Calculated properties

| Crystal | Space group | Method | Result |
|---|---|---|---|
| CuTiSn2S5 | Cmc21 | r2SCAN+rVV10 | mean Cu Bader volume 12.6 Å³; mean Ti Bader volume 9.1 Å³; mean Sn Bader volume 20.4 Å³; mean S Bader volume 23.9 Å³ |
| TiNbAl | P63/mmc | r2SCAN meta-GGA | Re(ε) at 633 nm -0.18; ε_2 at 633 nm 26 |